Computed values

Within HSE06 on r²SCAN geometries, an O atom (bonded to 1 In, 2 Ga and 2 Zn; 3.04 Å from the defect) at interstitial H (charge -1; as H on metal; nearest metals Zn at 1.7 Å, Ga at 1.9 Å, In at 3.0 Å, In at 3.3 Å and Zn at 3.4 Å) in InGaZnO4 in the amorphous phase (remark: such values missed their lab check; a learned potential made the glass; usually not the lowest form at this charge) is found to have a C_Q (e²qQ/h) of ¹⁷O of 2.43 MHz.